First-principles data

At the hybrid DFT (HSE06) level, ordered Cd0.25Zn0.75O (P3m1, #156) shows an n-type Fermi surface complexity factor N_v*K* from HSE06 of 1, an effective mass m* of electrons along the axis of smallest mass from the HSE06 hybrid functional of 0.23 m0, a HSE06 electron effective mass along the heaviest direction of 0.25 m0, a min[E_CB2(k) − E_CB1(k)] for k near the CBM (HSE06) of 2.32 eV, an assured electron Fermi-surface complexity factor N_v*K* at the HSE06 level of 1 and an assured DOS mass m_d* for electrons from HSE06 of 0.24 m0.